| formula | symmetry | method | remark | result |
|---|---|---|---|---|
| BaNiS2 | P4/nmm | DFT-r2SCAN | - | Ba 5p PDOS per atom integrated over occupied states 6.0; mean energy of the filled barium 5p states measured from the Fermi level -12.75 eV; Ni 3d PDOS per atom integrated over occupied states 8.6; mean energy of the filled nickel 3d states measured from the Fermi level -2.46 eV; S 3p PDOS per atom integrated over occupied states 5.1; mean energy of the filled sulfur 3p states measured from the Fermi level -2.98 eV |
| CuF3 | C2/m | r2SCAN+rVV10 shifted to the HSE06 gap | - | direct absorption onset at α = 1 μm⁻¹ 4.01 eV; theoretical optical absorption onset relative to E_g 0.19 eV; direct absorption onset at α = 10 μm⁻¹ 4.25 eV; direct optical absorption coefficient α at λ = 589 nm 0.00 per μm; ideal PCE at 0.5 μm absorber thickness (direct transitions only) 0.1 % |
| Li6Au5Cd | Immm | DFT-r2SCAN | - | Au 5d PDOS per atom integrated over occupied states 9.8; mean energy of the filled gold 5d states measured from the Fermi level -4.51 eV; Cd 4d PDOS per atom integrated over occupied states 10; mean energy of the filled cadmium 4d states measured from the Fermi level -9.24 eV |
| Cr2TiSe6 | C2/m | r2SCAN+rVV10 | - | magnetic moment on the chromium atom 2.66 μ_B; magnetic moment on the titanium atom 0.09 μ_B |
| Hf4SiN3 | P63/mmc | DFT-r2SCAN | - | mean atoms-in-molecules (AIM) charge on Hf 1.82 e; mean atoms-in-molecules (AIM) charge on Si -1.28 e; mean atoms-in-molecules (AIM) charge on N -2.00 e |
| LaScPt2Al | I-4m2 | DFT-r2SCAN | - | main component V_zz of the EFG tensor at La 11.3 ×10²¹ V/m²; EFG asymmetry (La) 0.00; absolute value of the nuclear quadrupole coupling constant of lanthanum 56.4 MHz; highest pure quadrupole resonance frequency of lanthanum 12.1 MHz; main component V_zz of the EFG tensor at Sc 2.68 ×10²¹ V/m²; EFG asymmetry (Sc) 0.00 |
| Cs2InTiBr6 | C2/m | DFT-HSE06 | - | theoretical energy band gap 2.15 eV |
| K2CuF4 | Cmce | r2SCAN shifted to the HSE06 gap | - | direct absorption onset at α = 1 μm⁻¹ 4.67 eV; theoretical optical absorption onset relative to E_g 0.03 eV; direct absorption onset at α = 10 μm⁻¹ 4.67 eV; direct optical absorption coefficient α at λ = 589 nm 0.00 per μm; ideal PCE at 0.5 μm absorber thickness (direct transitions only) 0.0 % |
| Li4TaO5 | I4/m | DFT-r2SCAN | - | Bader volume averaged over Li sites 2.9 Å^3; Bader volume averaged over Ta sites 8.8 Å^3; Bader volume averaged over O sites 14.0 Å^3 |
| ordered Hf1.5Ti0.5CSe | P3m1 | DFT-r2SCAN | - | reflectivity for light of wavelength 450 nm 34 %; reflectivity for light of wavelength 550 nm 42 %; reflectivity for light of wavelength 633 nm 51 %; reflectivity for light of wavelength 650 nm 52 % |
| MgTiPd2Cu2Al2 | P-4m2 | DFT-r2SCAN | metallic, and in good metals electrons carry most of the heat | B/G ratio 2.52; speed of longitudinal sound waves 5.51 km s⁻¹; transverse elastic wave velocity v_t 2.81 km s⁻¹; average speed of sound 3.15 km s⁻¹; Debye temp. 385 K; lower limit of lattice thermal conductivity 1.0 W/m·K |
| V2Co21B6 | Fm-3m | DFT-r2SCAN | - | V 3d PDOS at E_F (states/eV/V atom) 0.66; Co 3d PDOS at E_F (states/eV/Co atom) 0.76; B 2p PDOS at E_F (states/eV/B atom) 0.18 |
| TaRu2 | Cmmm | DFT-r2SCAN | - | CIELAB lightness 80; colour parameter a* -1; colour coordinate b* -2; CIELAB chroma 2 |
| BaBi3 | Cmcm | r2SCAN+rVV10 | - | optical dielectric constant (real part, 633 nm) -6.0; imaginary relative permittivity (2nk) at 633 nm 8.2 |
| Ca2MgGa7 | P-4m2 | DFT-r2SCAN | - | intraband plasma frequency 4.22 eV; square root of the mean-square Fermi velocity 8.30 ×10⁵ m/s; ρ·λ 25.0 ×10⁻¹⁶ Ω m²; ω_p,min 2.19 eV; ħω_p (max) 4.93 eV; electrical resistivity times electron mean free path (ρ·λ) for transport along the best axis 18.9 ×10⁻¹⁶ Ω m² |
| ZrAsTe | Immm | DFT-r2SCAN | - | V/N 24.1 Å³ per atom |